DFT results

crystal	space group	case	functional	result
CdAl4O7	C2/c	electrons as charge carriers	HSE06 + spin-orbit coupling	maximum S²σ/τ at 300 K 2.7 ×10¹⁰ W/(m K² s); maximum S²σ/τ at 600 K 7.5 ×10¹⁰ W/(m K² s); maximum S²σ/τ at 900 K 13 ×10¹⁰ W/(m K² s)
AgBS2	I-42d	-	HSE06	ion-clamped dielectric constant 6.52; refractive index 2.55; birefringence δ 0.112; R (below Eg) 0.191; electronic contribution to the polarizability 9.98 Å³ per formula unit